| compound | symmetry | method | bulk modulus [GPa] |
|---|---|---|---|
| hexagonal Zn4HfMg | P6/mmm | r2SCAN | 83 |
| phenakite-type MoLi2O4 | - | r2SCAN | 47 |